Computed values

bare Mo(110), reaction tBuCOOH → C5H9O2* + H* (by C-H scission; tBuCOOH = pivalic acid), 1.12 nm² cell by r2SCAN+rVV10 → Bader partial charge on the reacting Mo atom in the transition-state structure 0.25 e, Bader partial charge on the reacting C atom in the transition-state structure -0.25 e, Bader partial charge on the reacting H atom in the transition-state structure -0.24 e